Calculated properties

[HSE06+D3(BJ)] ZnAsSe2S [No. 2]: formation energy = -0.31 eV atom⁻¹
[SCAN] CsC4N3 [P-1] (remark: doubtful: it includes the strain energy of another functional's geometry): formation energy = 0.03 eV atom⁻¹
[r2SCAN] ordered PbGe0.4Si0.6 [No. 160]: formation energy = 0.31 eV atom⁻¹
[SevenNet-0 (machine-learned potential)] TlSiO3 [No. 162]: formation energy = -1.43 eV atom⁻¹
[rev-vdW-DF2] Sr2PbSnO6 [No. 14] (remark: doubtful: it includes the strain energy of another functional's geometry): formation energy = -2.21 eV atom⁻¹
[TM] Pb2MgSSe2 [No. 44]: formation energy = -0.79 eV atom⁻¹
[PBEsol] AuSn2Bi3 [No. 9]: formation energy = 0.13 eV atom⁻¹
[PBEsol+D3(BJ)] Zn3NCl2I [No. 6]: formation energy = -0.76 eV atom⁻¹
[BEEF-vdW] CaZrB4 [No. 191]: formation energy = -0.58 eV atom⁻¹
[HSE06] ordered Ta0.75Nb0.25 [No. 63] (remark: doubtful: it includes the strain energy of another functional's geometry): formation energy = 0.00 eV atom⁻¹
[OFR2] BAl3PSb3 [No. 160]: formation energy = 0.14 eV atom⁻¹
[r2SCAN] CsIrO2 [No. 166]: formation energy = -0.94 eV atom⁻¹
[HSE06] MgIrNi2C [No. 123] (remark: doubtful: it includes the strain energy of another functional's geometry): formation energy = -0.20 eV atom⁻¹
[LDA] Sc3Cu2Zn [No. 123]: formation energy = -0.32 eV atom⁻¹
[LDA] FrGaTe2 [No. 194]: formation energy = -0.43 eV atom⁻¹
[PBEsol] CsAuZnTe2 [Cmme]: formation energy = -0.54 eV atom⁻¹
[PBEsol] Ca4AlGa3O10 [No. 42]: formation energy = -2.60 eV atom⁻¹
[PBEsol] ZrAuZn [No. 194]: formation energy = -0.54 eV atom⁻¹
[MACE-MPA-0 (machine-learned potential)] Y3PdAl3Ge2 [No. 189]: formation energy = -0.83 eV atom⁻¹
[PET-MAD-S 1.6 (machine-learned potential)] Ba4ZnCd [Cmmm]: formation energy = -0.19 eV atom⁻¹
[HSE06+D3(BJ)] In2Ga6Se7S [No. 156]: formation energy = -0.65 eV atom⁻¹
[PBEsol] Ge3Sb4 [Fd-3m]: formation energy = 0.30 eV atom⁻¹
[PBEsol] TiBiS2 [No. 187]: formation energy = -1.02 eV atom⁻¹
[LDA] YTeBr [No. 59]: formation energy = -1.77 eV atom⁻¹